compound  system  functional  remark  result
clean Pd(100) surface after uptake of 13.2 Cl atoms/nm²  reaction HCl(g) → Cl(surface) + 1/2 H2(g), 1.21 nm² cell  RPBE//r2SCAN+rVV10  r2SCAN+rVV10 missed its lab check; a rebuilt layer, which a real surface needn't reach; its electronic state is in doubt; r2SCAN+rVV10's magnetism here may be an artefact  integral reaction energy at this coverage, averaged from zero coverage 0.11 eV
initially bare α-Al2O3(1-102), after replacing 1.6 O per nm² by 2 Cl each  reaction O(surface) + 2 HCl(g) → 2 Cl(surface) + H2O(g), 1.22 nm² cell  RPBE//r2SCAN+rVV10  not checked against measurements; a rebuilt layer, which a real surface needn't reach  integral reaction energy at this coverage, averaged from zero coverage -1.07 eV; avg. reaction energy, initial coverage 0.8 nm⁻², final coverage as stated -1.40 eV
bare GaAs(110) following hydrogen adsorption, 8.9 × 10¹⁴ cm⁻² H added  reaction H(g) → H(surface), 1.35 nm² cell  r2SCAN+rVV10  this method missed its lab check on metals  integral reaction energy at this coverage, averaged from zero coverage -2.52 eV
initially bare Rh(111), after adsorbing 12.1 N per nm²  reaction N(g) → N(surface), 0.75 nm² cell  r2SCAN+rVV10  this method missed its lab check; a rebuilt layer, which a real surface needn't reach; r2SCAN+rVV10's magnetism here may be an artefact  integral reaction energy at this coverage, averaged from zero coverage -4.56 eV
bromine-modified β-Si3N4(10-10), obtained from the clean surface by replacing 2.3 N/nm² with 3 Br apiece  reaction N(surface) + 3/2 Br2(g) → 3 Br(surface) + 1/2 N2(g), 1.32 nm² cell  rev-vdW-DF2//r2SCAN+rVV10  not checked against measurements; a rebuilt layer, which a real surface needn't reach  integral reaction energy at this coverage, averaged from zero coverage -5.02 eV
clean Ir(100) surface after uptake of 13.6 I atoms/nm²  reaction 1/2 I2(g) → I(surface), 1.18 nm² cell  r2SCAN+rVV10  this method missed its lab check; a rebuilt layer, which a real surface needn't reach  integral reaction energy at this coverage, averaged from zero coverage -1.28 eV; avg. reaction energy, initial coverage 10.2 nm⁻², final coverage as stated -0.49 eV
initially clean m-WO3(001) with an adsorbed HBr density of 3.7 × 10¹⁴ cm⁻²  reaction HBr(g) → HBr(surface, split or whole), 1.08 nm² cell  RPBE//r2SCAN+rVV10  not checked against measurements  integral reaction energy at this coverage, averaged from zero coverage 0.07 eV; avg. reaction energy, initial coverage 2.8 nm⁻², final coverage as stated 0.23 eV
HF/anatase-TiO2(001) (coverage 5.5 nm⁻², clean starting surface)  reaction HF(g) → HF(surface, split or whole), 1.28 nm² cell  r2SCAN+rVV10  not checked against measurements; a rebuilt layer, which a real surface needn't reach; the starting surface has a lower form  integral reaction energy at this coverage, averaged from zero coverage -1.85 eV; avg. reaction energy, initial coverage 3.1 nm⁻², final coverage as stated -1.29 eV
initially bare cubic TaN(100), after replacing 5.2 N per nm² by 3 Cl each  reaction N(surface) + 3 HCl(g) → 3 Cl(surface) + NH3(g), 0.77 nm² cell  r2SCAN+rVV10  not checked against measurements; a rebuilt layer, which a real surface needn't reach; r2SCAN+rVV10's magnetism here may be an artefact; the slab may be too thin; the starting surface has a lower form  integral reaction energy at this coverage, averaged from zero coverage -3.34 eV; avg. reaction energy, initial coverage 2.6 nm⁻², final coverage as stated -1.98 eV
(0001)-oriented α-quartz SiO2 with 2 Cl in place of each of 7.0 O atoms per nm² of its originally bare, siloxane-bridged surface  reaction O(surface) + Cl2(g) → 2 Cl(surface) + 1/2 O2(g), 1.44 nm² cell  r2SCAN+rVV10  not checked against measurements; a rebuilt layer, which a real surface needn't reach  integral reaction energy at this coverage, averaged from zero coverage 0.49 eV
amorphous HfO2 with an initial OH density of 6.7 × 10¹⁴ cm⁻², after adsorbing 3.3 × 10¹⁴ HCl cm⁻²  reaction HCl(g) → HCl(surface, split or whole), 1.20 nm² cell  HSE06//r2SCAN+rVV10  not checked against measurements; a rebuilt layer, which a real surface needn't reach; one patch of a glass that a learned potential made  avg. reaction energy, initial coverage 1.7 nm⁻², final coverage as stated -0.82 eV
initially bare hexagonal La2O3(0001), after replacing 5.8 O per nm² by 2 F each  reaction O(surface) + 2 HF(g) → 2 F(surface) + H2O(g), 1.20 nm² cell  HSE06//r2SCAN+rVV10  not checked against measurements; a rebuilt layer, which a real surface needn't reach; the slab may be too thin  integral reaction energy at this coverage, averaged from zero coverage -3.30 eV; avg. reaction energy, initial coverage 3.3 nm⁻², final coverage as stated -3.34 eV
clean Cu(100) surface after uptake of 15.8 S atoms/nm²  reaction H2S(g) → S(surface) + H2(g), 1.01 nm² cell  RPBE//r2SCAN+rVV10  r2SCAN+rVV10 missed its lab check; a rebuilt layer, which a real surface needn't reach  integral reaction energy at this coverage, averaged from zero coverage -0.30 eV
initially bare Mo(211), after adsorbing 16.5 S per nm²  reaction H2S(g) → S(surface) + H2(g), 0.97 nm² cell  r2SCAN+rVV10  this method missed its lab check; a rebuilt layer, which a real surface needn't reach; r2SCAN+rVV10's magnetism here may be an artefact  integral reaction energy at this coverage, averaged from zero coverage -1.76 eV
clean Ag(100) surface after uptake of 12.0 O atoms/nm²  reaction O(g) → O(surface), 1.33 nm² cell  r2SCAN+rVV10  this method missed its lab check; a rebuilt layer, which a real surface needn't reach  integral reaction energy at this coverage, averaged from zero coverage -3.46 eV
mixed Cl/F-terminated Ge(100)-(2×1), made from the one-Cl-per-dimer-atom surface by replacing 1.6 Cl per nm² with F  reaction Cl(surface) + 1/2 F2(g) → F(surface) + 1/2 Cl2(g), 1.28 nm² cell  rev-vdW-DF2//r2SCAN+rVV10  r2SCAN+rVV10 missed its lab check on metals  integral reaction energy at this coverage, averaged from zero coverage -1.47 eV
GaN (0001) face bearing NH3 on one in four first-layer Ga atoms and NH2 on all the others, once Br has displaced 1.0 NH2/nm²  reaction NH2(surface) + HBr(g) → Br(surface) + NH3(g), 1.05 nm² cell  RPBE//r2SCAN+rVV10  not checked against measurements; the polar slab has an unscreened field  integral reaction energy at this coverage, averaged from zero coverage -1.13 eV
initially bare Nb(110), after adsorbing 13.0 I per nm²  reaction 1/2 I2(g) → I(surface), 0.92 nm² cell  RPBE//r2SCAN+rVV10  r2SCAN+rVV10 missed its lab check; a rebuilt layer, which a real surface needn't reach  integral reaction energy at this coverage, averaged from zero coverage -1.04 eV; avg. reaction energy, initial coverage 9.8 nm⁻², final coverage as stated -0.08 eV
4H-SiC(000-1) with each top C singly capped by H, 6.1 H per nm² of which are replaced by F  reaction H(surface) + HF(g) → F(surface) + H2(g), 0.98 nm² cell  r2SCAN+rVV10  this method missed its lab check on metals; a rebuilt layer, which a real surface needn't reach; on the hexagonally stacked one of this polytype's two terraces  integral reaction energy at this coverage, averaged from zero coverage 0.54 eV; avg. reaction energy, initial coverage 3.1 nm⁻², final coverage as stated -0.34 eV
initially clean Si(100)-p(2×2) with buckled dimers after adsorption of 10.2 I atoms per nm²  reaction 1/2 I2(g) → I(surface), 1.18 nm² cell  RPA@PBEsol//r2SCAN+rVV10  r2SCAN+rVV10 missed its lab check on metals; a rebuilt layer, which a real surface needn't reach  integral reaction energy at this coverage, averaged from zero coverage -1.20 eV
bare AlN(10-10) following fluorine adsorption, 6.5 × 10¹⁴ cm⁻² F added  reaction 1/2 F2(g) → F(surface), 0.93 nm² cell  rev-vdW-DF2//r2SCAN+rVV10  not checked against measurements; a rebuilt layer, which a real surface needn't reach  avg. reaction energy, initial coverage 4.3 nm⁻², final coverage as stated -5.26 eV
restructured C54 TiSi2(001) with 7.7 I nm⁻² adsorbed on the initially bare surface  reaction 1/2 I2(g) → I(surface), 1.57 nm² cell  r2SCAN+rVV10  not checked against measurements; a rebuilt layer, which a real surface needn't reach  integral reaction energy at this coverage, averaged from zero coverage -1.62 eV; avg. reaction energy, initial coverage 5.1 nm⁻², final coverage as stated -0.67 eV
bare ZrN(100) following oxygen adsorption, 4.8 × 10¹⁴ cm⁻² O added  reaction H2O(g) → O(surface) + H2(g), 0.84 nm² cell  r2SCAN+rVV10  not checked against measurements; a rebuilt layer, which a real surface needn't reach  integral reaction energy at this coverage, averaged from zero coverage -1.83 eV
diamond(111), with one H on each top C atom, after adsorbing 2.3 O per nm²  reaction O(g) → O(surface), 0.88 nm² cell  r2SCAN+rVV10  this method missed its lab check on metals  integral reaction energy at this coverage, averaged from zero coverage -4.55 eV
bare HfN(100) following fluorine adsorption, 2.5 × 10¹⁴ cm⁻² F added  reaction 1/2 F2(g) → F(surface), 0.81 nm² cell  rev-vdW-DF2//r2SCAN+rVV10  not checked against measurements  integral reaction energy at this coverage, averaged from zero coverage -5.14 eV; avg. reaction energy, initial coverage 1.2 nm⁻², final coverage as stated -5.12 eV
clean Au(111) surface after uptake of 13.7 O atoms/nm²  reaction 1/2 O2(g) → O(surface), 0.87 nm² cell  r2SCAN+rVV10  this method missed its lab check; a rebuilt layer, which a real surface needn't reach  integral reaction energy at this coverage, averaged from zero coverage -0.14 eV; avg. reaction energy, initial coverage 10.3 nm⁻², final coverage as stated -0.03 eV
initially bare Si0.5Ge0.5(100), with buckled dimers (p(2×2)), after adsorbing 9.8 Br per nm²  reaction 1/2 Br2(g) → Br(surface), 1.23 nm² cell  HSE06//r2SCAN+rVV10  r2SCAN+rVV10 missed its lab check on metals; a rebuilt layer, which a real surface needn't reach; one random arrangement of the alloy  integral reaction energy at this coverage, averaged from zero coverage -1.56 eV; avg. reaction energy, initial coverage 8.2 nm⁻², final coverage as stated -1.04 eV
otherwise bare NiSi(010) slab (Pnma, with b the smallest lattice parameter) carrying 0.9 O adatoms per nm²  reaction O(g) → O(surface), 1.13 nm² cell  rev-vdW-DF2//r2SCAN+rVV10  not checked against measurements; a rebuilt layer, which a real surface needn't reach; the starting surface has a lower form  integral reaction energy at this coverage, averaged from zero coverage -6.61 eV
(110) face of hydroxylated rutile SnO2 (terminal OH: 4.7 nm⁻², bridging OH: 4.7 nm⁻²) with 2.3 OH nm⁻² replaced by Br  reaction OH(surface) + 1/2 Br2(g) → Br(surface) + 1/2 O2(g) + 1/2 H2(g), 1.29 nm² cell  r2SCAN+rVV10  not checked against measurements; sensitive to the slab's thickness  integral reaction energy at this coverage, averaged from zero coverage 1.51 eV
initially clean MgO(100) with 5.7 nm⁻² of O replaced, each by 2 Br  reaction O(surface) + Br2(g) → 2 Br(surface) + 1/2 O2(g), 1.41 nm² cell  r2SCAN+rVV10  not checked against measurements; a rebuilt layer, which a real surface needn't reach  integral reaction energy at this coverage, averaged from zero coverage 0.52 eV
initially bare InP(110), after adsorbing 24.5 O per nm²  reaction 1/2 O2(g) → O(surface), 1.47 nm² cell  RPBE//r2SCAN+rVV10  r2SCAN+rVV10 missed its lab check on metals; a rebuilt layer, which a real surface needn't reach  integral reaction energy at this coverage, averaged from zero coverage -2.48 eV; avg. reaction energy, initial coverage 16.3 nm⁻², final coverage as stated -2.34 eV
hydroxylated monoclinic ZrO2(001), with 7.5 bridging OH per nm², after replacing 3.7 OH per nm² by Br  reaction OH(surface) + HBr(g) → Br(surface) + H2O(g), 1.07 nm² cell  rev-vdW-DF2//r2SCAN+rVV10  not checked against measurements  integral reaction energy at this coverage, averaged from zero coverage 0.00 eV; avg. reaction energy, initial coverage 1.9 nm⁻², final coverage as stated 0.02 eV